DFT results

Within DFT (PBEsol), the Sb-Si pair (Sb_Ge–Si_Ge) in diamond-cubic germanium in #227 (at the measured lattice, charge +1, C3v symmetry) is found to have an average distance between the defect Si and its 3 neighbouring Ge atoms in a supercell of 64 lattice sites sampled at a single k-point of 2.401 Å.